Calculated properties

Si0.5Ge0.5(100)(2×1) with one H at each end of every dimer, after taking up 3.3 × 10¹⁴ HCl/cm², recoil ejection of GeHSiCl3 from the surface, single-trajectory result for a 9.963 eV outward normal recoil of the whole GeHSiCl3 group, 1 Ge-Ge and 1 Ge-Si bonds to the surface, Ge 3.46 Å below the highest atom, 1.22 nm² cell at 0 K; r2SCAN molecular dynamics; attractive force drawing GeHSiCl3 back to the surface after 18.39 fs 2.56 eV/Å; attractive force drawing GeHSiCl3 back to the surface after 35.99 fs 3.13 eV/Å; attractive force drawing GeHSiCl3 back to the surface after 55.79 fs 3.07 eV/Å; attractive force drawing GeHSiCl3 back to the surface after 90.99 fs 0.60 eV/Å; attractive force drawing GeHSiCl3 back to the surface after 126.19 fs 0.21 eV/Å; attractive force drawing GeHSiCl3 back to the surface after 137.19 fs 0.74 eV/Å